Computed values

bare C54-TiSi2(001), N atom (bonded to 3 H, and to Ti of the surface) of intact adsorbed NH3, coverage 0.64 per nm² | r²SCAN on r²SCAN+rVV10 geometries (remark: the thin slab distorts; the surface is metastable, as it has a lower form) | ground-state Bader charge of N -1.31 e | net Bader charge of the core-ionized nitrogen atom, core-hole charge included -1.46 e | number of electrons gained by the adsorbate on core-hole formation from Bader analysis, which overestimates the charge transfer 0.56
gaseous (diisopropylamino)silane (SiH3(NiPr2)), N atom (bonded to 2 C and Si), isolated molecular species | r²SCAN on r²SCAN+rVV10 geometries | ground-state Bader charge of N -1.56 e | net Bader charge of the core-ionized nitrogen atom, core-hole charge included -1.34 e
beta-Si3N4 (P63/m), Sb on N's site, charge +2, on the N site with 3 Si at 1.73 Å, atom: N with 3 Si at 1.86 Å and 1 Sb at 2.33 Å, 2.3 Å from the defect | r²SCAN | ground-state Bader charge of N -2.15 e | defect-induced change in the Bader charge on nitrogen 0.16 e
hydroxylated anatase TiO2(001), with 4.7 terminal OH per nm², N atom (in C6H18N3Ti; bonded to 2 C and Ti; one of 3 alike) of the adsorbed product of the step O-H* + Ti(NMe2)4 → O-Ti(NMe2)3* + HNMe2, coverage 0.78 per nm² | r²SCAN on r²SCAN+rVV10 geometries (remark: the real surface's full reconstruction is left out; the product may have lower forms) | ground-state Bader charge of N -1.25 e | net Bader charge of the core-ionized nitrogen atom, core-hole charge included -1.18 e | number of electrons gained by the adsorbate on core-hole formation from Bader analysis, which overestimates the charge transfer 0.12
Mo(110) surface with a 1/2 ML (2×1) oxygen overlayer in threefold sites, N atom (in C2H6N; bonded to 2 C, and to 2 Mo of the surface) of reacted ZrCp(NMe2)3 (split into C9H17N2Zr (on Mo and O) and C2H6N (on Mo)), coverage = 0.89/nm2 | r²SCAN on r²SCAN+rVV10 geometries (remark: other products may be lower) | ground-state Bader charge of N -1.18 e | net Bader charge of the core-ionized nitrogen atom, core-hole charge included -1.18 e | number of electrons gained by the adsorbate on core-hole formation from Bader analysis, which overestimates the charge transfer 0.62
adsorbate-free Si(100) with buckled Si-Si dimers in a p(2×2) arrangement, N atom (bonded to H, N and C) of intact adsorbed benzotriazole, coverage = 0.85/nm2 | r²SCAN on r²SCAN+rVV10 geometries (remark: less sure, as electrons probably drifted into a level that the hole pulls down) | net Bader charge of the core-ionized nitrogen atom, core-hole charge included -0.97 e | number of electrons gained by the adsorbate on core-hole formation from Bader analysis, which overestimates the charge transfer 0.50
wurtzite GaN (P63mc), Zn on Ga's site next to a vacancy of N, charge +2 | r²SCAN | q_Bader(N) averaged over 3 atoms 2.4 Å from the defect center -1.58 e | q_Bader(Ga) averaged over 2 atoms 2.9 Å from the defect center 1.48 e | QTAIM charge of a single Ga atom 3.0 Å away from the defect centre 1.51 e | q_Bader(N) averaged over 3 atoms 3.4 Å from the defect center -1.59 e | q_Bader(Ga) averaged over 2 atoms 3.7 Å from the defect center 1.62 e | q_Bader(Ga) averaged over 2 atoms 3.9 Å from the defect center 1.61 e
IrAl (Pm-3m), N_i, other low-energy N site, coordination shell 4 Al + 2 Ir, distance to nearest ideal Ir position 1.50 Å | r²SCAN (remark: the real crystal is probably full of vacancies, unlike this ideal one) | q_Bader(N) -2.00 e | QTAIM atomic basin volume of N 10.4 Å³
uncovered (0001) face of ruthenium, N atom (bonded to 2 C and Si, and to Ru of the surface; one of 3 alike) of intact adsorbed SiH(NMe2)3, coverage = 0.99/nm2 | r²SCAN on r²SCAN+rVV10 geometries (remark: at best metastable, as a reacted form is lower) | ground-state Bader charge of N -1.45 e | net Bader charge of the core-ionized nitrogen atom, core-hole charge included -1.31 e | number of electrons gained by the adsorbate on core-hole formation from Bader analysis, which overestimates the charge transfer 0.62
germanium (Fd-3m), nitrogen at a substitutional germanium site at the extrinsic stacking fault on the (111) plane, q = 0, including its carrier, as in heavily doped material | r²SCAN (VASP) | Bader charge of N at the site nearest the fault plane -1.2 e | distance from N on the site closest to the fault plane to its nearest Ge neighbor 2.134 Å | N off-site displacement (site nearest the fault plane) 0.00 Å | Bader charge on N in the bulk-like region far from the fault -1.2 e | smallest nitrogen–germanium separation well away from the fault 2.135 Å | N off-site displacement (far from the fault plane) 0.00 Å
amorphous InGaZnO4 with 6.9 OH groups/nm², N atom (in C11H24N3Zr; bonded to 2 C and Zr, and to Ga of the surface) of reacted ZrCp(NMe2)3 (turned into C11H24N3Zr (with H from the slab, on Ga and O)), coverage = 0.86/nm2 | r²SCAN on r²SCAN+rVV10 geometries (remark: one small patch, and a learned potential made the glass; the surface is metastable, as it has a lower form; other products may be lower) | ground-state Bader charge of N -1.27 e | net Bader charge of the core-ionized nitrogen atom, core-hole charge included -1.20 e | number of electrons gained by the adsorbate on core-hole formation from Bader analysis, which overestimates the charge transfer 0.22
uncovered (111) face of aluminum, N atom (in C2H6N; bonded to 2 C, and to 2 Al of the surface) of the adsorbed product of the step SiMe3* → SiMe2* + Me* (earlier: SiMe3(NMe2) dissociates at its bond to NMe2), coverage = 0.91/nm2 | r²SCAN on r²SCAN+rVV10 geometries (remark: the product may have lower forms) | ground-state Bader charge of N -1.60 e | net Bader charge of the core-ionized nitrogen atom, core-hole charge included -1.38 e | number of electrons gained by the adsorbate on core-hole formation from Bader analysis, which overestimates the charge transfer 0.39
α-cristobalite SiO2(101) with 4.9 single silanols per nm², N atom (in C8H21HfN2; bonded to 2 C and Hf; one of 2 alike) of the adsorbed product of the step O-Hf(NEt2)3* → O-HfH(NEt2)2* + EtN=CHMe (earlier: Hf(NEt2)4 binds at O-H and loses NEt2 as HNEt2), coverage 0.61 per nm² | r²SCAN on r²SCAN+rVV10 geometries (remark: the product may have lower forms) | ground-state Bader charge of N -1.27 e | net Bader charge of the core-ionized nitrogen atom, core-hole charge included -1.20 e | number of electrons gained by the adsorbate on core-hole formation from Bader analysis, which overestimates the charge transfer 0.12 | max–min spread in initial-state N 1s chemical shifts among like atoms 0.11 eV
wurtzite aluminum nitride (P63mc), N_i, charge -3, atom: N with 5 Al at 1.78 to 2.03 Å, part of the defect | r²SCAN | ground-state Bader charge of N -2.38 e | defect-induced change in the Bader charge on nitrogen 0.02 e
sandwich of non-crystalline HfO2 between TaN(001) slabs (oxygen content raised by 4.8 atoms per nm²), N atom (bonded to 5 Ta at 2.15 to 2.36 Å; in the electrode's outer plane) in a stack | r²SCAN (remark: one small model of the interface; the stack has a lower, rebuilt form) | ground-state Bader charge of N -1.75 e
additional N atom in a-WSi2, in one cell, at the highest saddle of the easiest endless path, with nearby atoms Si 1.79, Si 1.83, W 2.13, W 2.16 Å away | r²SCAN (remark: a learned potential made the glass) | Bader atomic charge q(N) -1.98 e | approximate partial atomic volume of nitrogen 6.5 Å³ | largest single-atom displacement in the host matrix (species: Si) 0.82 Å